| Crystal | System | Functional | Remark | Stable defect charge at E_F − E_V = 0, with E_V that of GaAs [e] | Stable charge q at the GaAs conduction-band edge Fermi level position [e] |
|---|---|---|---|---|---|
| interstitial H in the near-interface region of a pseudomorphic In0.5Ga0.5P/GaAs(001) heterostructure | 4.2 Å from interface 1 toward the GaAs bulk, bonded to 1 As and 1 Ga when q = +1, to 1 Ga when q = -1 | HISS | one site in one model; shallow levels aren't counted | 1 | -1 |
| near-interface interstitial H atom in the HfO2-on-GaAs(110) stack | 1.9 Å into the GaAs from interface 2, the lower (110) face of GaAs against HfO2, bonded to 1 As + 1 Ga at charge +1, bonded to 1 Ga at charge -1 | TASK | one site in one model; shallow levels aren't counted; includes a wider rearrangement of the stack; its depth differs with its charge | 1 | -1 |